Calculated properties

At the PBEsol level, RhCo in Pm-3m shows a DOS within ~0.2 eV of E_F of 1.617 states/eV per atom, a ⟨v_F⟩ of 2.879 10⁵ m/s, a near-E_F spin polarization of -56.94 %, a maximum local spin moment of 2.027 μ_B and an E − E(C2/m) of 137.2 meV atom⁻¹.
At the SCAN level, Ir4In3Pb3 in P2/m shows a DOS within ~0.2 eV of E_F of 0.385 states/eV per atom.
According to HSE06, PdCuGa2 in P4/mmm has a DOS within ~0.2 eV of E_F of 0.227 states/eV per atom and a ⟨v_F⟩ of 10.99 10⁵ m/s.
According to HISS, Mn2Pd3Ni3 in Pmmm (remark: doubtful: it relaxed to a cell whose proportions differ from the given one's by over 8%) has a DOS within ~0.2 eV of E_F of 0.224 states/eV per atom, a near-E_F spin polarization of -3.75 % and a maximum local spin moment of 4.471 μ_B.
According to r²SCAN, ordered ScTe0.5S0.5 in R3m (remark: doubtful: the k-mesh, or the interpolation on it, may be too coarse) has a DOS within ~0.2 eV of E_F of 0.225 states/eV per atom and a ⟨v_F⟩ of 2.816 10⁵ m/s.
At the PBEsol+SOC level, Fe2NiAl3 in P4/mmm (on the lattice of Fe2IrAl3) shows a DOS within ~0.2 eV of E_F of 0.815 states/eV per atom, a maximum local spin moment of 0.599 μ_B and a largest magnitude of the atomic orbital moment μ_L of 0.039 μ_B.
At the HSE06+D3(BJ) level, ZrTaSe2Te2 in P-3m1 shows a DOS within ~0.2 eV of E_F of 0.376 states/eV per atom, a Hill shear modulus of 39.79 GPa, a Young's modulus (Voigt–Reuss–Hill average) of 93.58 GPa, a C11 of 128.5 GPa, a C12 of 23.67 GPa and a C13 of 15.21 GPa.
According to HSE06, FeIrPdGa in F-43m has a DOS within ~0.2 eV of E_F of 0.485 states/eV per atom, a near-E_F spin polarization of -38.35 % and a maximum local spin moment of 3.637 μ_B.
At the PBEsol level, Ta2N in P-31m (-0.75% biaxial strain in the (0001) plane) shows a DOS within ~0.2 eV of E_F of 0.347 states/eV per atom, a strain-induced change in total energy of 2.247 meV atom⁻¹ and a mean in-plane stress (negative in compression) of -3.469 GPa.
At the LDA level, WAs2 in C2/m (+2.4% biaxial strain in the (001) plane) shows a DOS within ~0.2 eV of E_F of 0.469 states/eV per atom.
At the HISS level, Ni3Cu2 in R-3m shows a DOS within ~0.2 eV of E_F of 0.225 states/eV per atom, a near-E_F spin polarization of -8.15 % and a maximum local spin moment of 1.040 μ_B.
According to HSE06, V2CrMn3 in R-3m (in the unit cell of Mo2CrMn3) has a DOS within ~0.2 eV of E_F of 0.713 states/eV per atom.
According to HSE06, Pt4GeTe5 in R-3m (-1.2% (11-20) biaxial strain) has a DOS within ~0.2 eV of E_F of 0.398 states/eV per atom.
At the r2SCAN+SOC level, an atomically thin sheet of MoReS4 shows a DOS within ~0.2 eV of E_F of 0.560 states/eV per atom.
According to PBEsol, HfCo2NiSi5 in P3m1 (uniaxial [0001] strain of -1.6%) has a DOS within ~0.2 eV of E_F of 0.401 states/eV per atom, a strain-induced change in total energy of 1.641 meV atom⁻¹ and an axial stress under uniaxial loading (tensile positive) of -2.119 GPa.
According to PBEsol, Nb2C in P-3m1 has a DOS within ~0.2 eV of E_F of 0.491 states/eV per atom and a ⟨v_F⟩ of 2.945 10⁵ m/s.
According to PBEsol+SOC, Fe4IrCuGe2 in P-4m2 has a DOS within ~0.2 eV of E_F of 0.768 states/eV per atom, a maximum local spin moment of 2.326 μ_B and a largest magnitude of the atomic orbital moment μ_L of 0.118 μ_B.
According to SG4, V4Re3 in R-3m has a DOS within ~0.2 eV of E_F of 0.475 states/eV per atom.
At the WC level, FeB in P-6m2 (uniaxial ε_[1-100] = +1.5%, ε_⊥ = 0) shows a DOS within ~0.2 eV of E_F of 0.461 states/eV per atom and a ⟨v_F⟩ of 3.520 10⁵ m/s.
According to PBEsol, Ti2TaCu6 in P6/mmm (under 4.5 GPa pressure) has a DOS within ~0.2 eV of E_F of 0.481 states/eV per atom.
At the PBEsol level, TaMoRh8 in Cmmm (-1% biaxial strain in the (001) plane) shows a DOS within ~0.2 eV of E_F of 1.078 states/eV per atom, a strain-induced change in total energy of 3.574 meV atom⁻¹ and a mean in-plane stress (negative in compression) of -4.154 GPa.
According to HSE06, Ni3CuAl6 in P3m1 has a DOS within ~0.2 eV of E_F of 0.181 states/eV per atom.
According to WC, NbNiMo4 in Cmmm (in the unit cell of NbWMo4) has a DOS within ~0.2 eV of E_F of 1.262 states/eV per atom.
According to vdW-DF-cx, Nb2Ti3Cu4 in P-3m1 has a DOS within ~0.2 eV of E_F of 1.396 states/eV per atom.